First-principles data

* clean Cu(111), reaction [CH3S]* + Ru(EtCp)2 → EtCp* + [CH3S]Ru(EtCp) (Ru(EtCp)2 = bis(ethylcyclopentadienyl)ruthenium) at a full inhibitor layer of methanethiol (bound by MeSH → CH3S* + ½ H2; 6.1 per nm²), less one molecule per cell,, 1.48 nm² cell, gas at 10 Pa: transition-state theory on r2SCAN+rVV10 (remark: not checked against measurements; a lower path may exist; from a constrained structure, not a true saddle; the products lie above the transition state; with estimated vibrations) log10 of the net rate per site in s⁻¹, ignoring competing reactions (150 °C) -28.8, log10 of the net rate per site in s⁻¹, ignoring competing reactions (250 °C) -22.7, log10 of the net rate per site in s⁻¹, ignoring competing reactions (350 °C) -18.6
* clean Ru(0001), reaction Hf(NMe2)4 → C8H23HfN4* + H* (by C-H scission; Hf(NMe2)4 = tetrakis(dimethylamido)hafnium) at a full inhibitor layer of (dimethylamino)trimethylsilane (bound by SiMe3(NMe2) → SiC5H14N* + ½ H2; 1.9 per nm²), 1.57 nm² cell, gas at 10 Pa: transition-state theory on r2SCAN+rVV10 (remark: not checked against measurements; assumes that the H is carried off; the inhibitors move aside, over an unknown barrier; with estimated vibrations) log10 of the net rate per site in s⁻¹, ignoring competing reactions (150 °C) -8.1, log10 of the net rate per site in s⁻¹, ignoring competing reactions (250 °C) -7.9, log10 of the net rate per site in s⁻¹, ignoring competing reactions (350 °C) -7.6
* clean Mo(110), reaction AlMe3 → AlMe2* + Me* (AlMe3 = trimethylaluminium), 1.12 nm² cell, gas at 10 Pa: transition-state theory on rev-vdW-DF2//r2SCAN+rVV10 (remark: this method missed its lab check on sticking probabilities; a lower path may exist; a lower, reacted state exists) log10 of the net rate per site in s⁻¹, ignoring competing reactions (150 °C) 4.5, log10 of the net rate per site in s⁻¹, ignoring competing reactions (250 °C) 4.4, log10 of the net rate per site in s⁻¹, ignoring competing reactions (350 °C) 4.3, log10 of the net rate per site in s⁻¹, ignoring competing reactions (450 °C) 2.3
* bare TiN(100) slab, reaction MoO2Cl2 → MoO2Cl* + Cl* at a full inhibitor layer of trichloro(propyl)silane (bound by Si(nPr)Cl3 → SiC3H7Cl2* + Cl*; 1.7 per nm²), less one molecule per cell,, 1.78 nm² cell, gas at 10 Pa: transition-state theory on r2SCAN+rVV10 (remark: not checked against measurements; its electronic state is in doubt; the product can fall back, so it assumes a further step that takes 1 s; with estimated vibrations) log10 of the net rate per site in s⁻¹, ignoring competing reactions (250 °C) -8.4, log10 of the net rate per site in s⁻¹, ignoring competing reactions (400 °C) -6.3, log10 of the net rate per site in s⁻¹, ignoring competing reactions (550 °C) -5.0
* a-Al2O3 (7.2 OH/nm²), reaction [C2H3O2]* + Mo(PhEt)2 → [C2H3O2]Mo(PhEt)* + PhEt (Mo(PhEt)2 = bis(ethylbenzene)molybdenum) at a full inhibitor layer of acetic acid (bound by AcOH + OH* → C2H3O2* + H2O; 5.4 per nm²), 1.11 nm² cell, gas at 10 Pa: transition-state theory on optB88-vdW//r2SCAN+rVV10 (remark: not checked against measurements; an unconfirmed saddle; one patch of a glass that a learned potential made; the reference layer relaxed to a lower form; the slab has a lower form; with estimated vibrations) log10 of the net rate per site in s⁻¹, ignoring competing reactions (150 °C) -7.9, log10 of the net rate per site in s⁻¹, ignoring competing reactions (250 °C) -6.2, log10 of the net rate per site in s⁻¹, ignoring competing reactions (350 °C) -5.3
* amorphous WO3 slab with a surface OH density of 4.1 per nm², modeling the native oxide on tungsten, reaction Hf(OtBu)4 → Hf(OtBu)3* + OtBu* (Hf(OtBu)4 = tetrakis(tert-butoxo)hafnium), 1.46 nm² cell, gas at 10 Pa: transition-state theory on optB88-vdW//r2SCAN+rVV10 (remark: r2SCAN+rVV10 missed its lab check on sticking probabilities; a higher saddle may lie on the way; one patch of a glass that a learned potential made; the product can fall back, so it assumes a further step that takes 1 s; with estimated vibrations) log10 of the net rate per site in s⁻¹, ignoring competing reactions (150 °C) 0.7, log10 of the net rate per site in s⁻¹, ignoring competing reactions (250 °C) -0.5, log10 of the net rate per site in s⁻¹, ignoring competing reactions (350 °C) -3.4, log10 of the net rate per site in s⁻¹, ignoring competing reactions (450 °C) -5.5
* amorphous SiO2 with 4.1 OH per nm², reaction O-H* + MoO2Cl2 → O-MoO2Cl* + HCl at a full inhibitor layer of pinacolborane (bound by HBpin + H* → BC6H12O2* + H2; 2.8 per nm²), 1.45 nm² cell, gas at 10 Pa: transition-state theory on optB88-vdW//r2SCAN+rVV10 (remark: not checked against measurements; one patch of a glass that a learned potential made; the reference layer relaxed to a lower form; the slab has a lower form; with estimated vibrations) log10 of the net rate per site in s⁻¹, ignoring competing reactions (250 °C) -12.3, log10 of the net rate per site in s⁻¹, ignoring competing reactions (400 °C) -9.6, log10 of the net rate per site in s⁻¹, ignoring competing reactions (550 °C) -7.8
* NH2/NH-terminated amorphous Si3N4 (4.3 NH2/nm², 4.3 NH/nm²), reaction C6H4N3* + H2 → benzotriazole + H* at a full inhibitor layer of benzotriazole (bound by benzotriazole + NH2* → C6H4N3* + NH3; 3.4 per nm²), 1.16 nm² cell, gas at 10 Pa: transition-state theory on HSE06-D3(BJ)//r2SCAN+rVV10 (remark: r2SCAN+rVV10 missed its lab check on layers' densities and losses; its edge-sharing tetrahedra may be unusually reactive; one patch of a glass that a learned potential made; the loss may only thin the layer; the slab has a lower form) log10 of the net rate per site in s⁻¹, ignoring competing reactions (150 °C) -24.7, log10 of the net rate per site in s⁻¹, ignoring competing reactions (250 °C) -19.5, log10 of the net rate per site in s⁻¹, ignoring competing reactions (350 °C) -16.1, log10 of the net rate per site in s⁻¹, ignoring competing reactions (450 °C) -13.5
* bare W(110), reaction HfCl4 → HfCl3* + Cl* at a full inhibitor layer of trichloro(propyl)silane (bound by Si(nPr)Cl3 → SiC3H7* + 3 Cl*; 1.3 per nm²), less one molecule per cell,, 1.48 nm² cell, gas at 10 Pa: transition-state theory on rev-vdW-DF2//r2SCAN+rVV10 (remark: not checked against measurements; the product can fall back, so it assumes a further step that takes 1 s; with estimated vibrations) log10 of the net rate per site in s⁻¹, ignoring competing reactions (150 °C) 0.4, log10 of the net rate per site in s⁻¹, ignoring competing reactions (250 °C) 0.4, log10 of the net rate per site in s⁻¹, ignoring competing reactions (350 °C) 0.5
* a-HfO2 (6.7 OH/nm²), reaction [C6H6N]* + HfCp2Cl2 → Cl* + [C6H6N]Hf(C5H5)2Cl (HfCp2Cl2 = dichlorobis(cyclopentadienyl)hafnium) at a full inhibitor layer of aniline (bound by aniline + OH* → C6H6N* + H2O; 4.2 per nm²), less one molecule per cell,, 1.19 nm² cell, gas at 10 Pa: transition-state theory on HSE06-D3(BJ)//r2SCAN+rVV10 (remark: not checked against measurements; from a constrained structure, not a true saddle; one patch of a glass that a learned potential made; with estimated vibrations) log10 of the net rate per site in s⁻¹, ignoring competing reactions (150 °C) -15.4, log10 of the net rate per site in s⁻¹, ignoring competing reactions (250 °C) -12.6, log10 of the net rate per site in s⁻¹, ignoring competing reactions (350 °C) -10.6
* clean Pt(111), reaction HfCl4 → HfCl3* + Cl*, 1.07 nm² cell, gas at 10 Pa: transition-state theory on r2SCAN+rVV10 (remark: this method missed its lab check on sticking probabilities; its electronic state is in doubt; the product can fall back, so it assumes a further step that takes 1 s) log10 of the net rate per site in s⁻¹, ignoring competing reactions (150 °C) 0.8, log10 of the net rate per site in s⁻¹, ignoring competing reactions (250 °C) 0.8, log10 of the net rate per site in s⁻¹, ignoring competing reactions (350 °C) 0.8, log10 of the net rate per site in s⁻¹, ignoring competing reactions (450 °C) 0.6